r2SCAN and HSE06 run on KVP2S7 (C2) finished: highest polar longitudinal frequency = 631 cm-1
r2SCAN+rVV10 run on La3Au3Sb4 (I-43d) finished: highest phonon frequency = 156 cm-1, mean phonon frequency = 102 cm-1, Debye temperature of the mean phonon frequency = 195 K, widest phonon gap = 10 cm-1, zero point energy = 18.9 meV/atom, isochoric specific heat at 298 K = 0.163 J/(g K)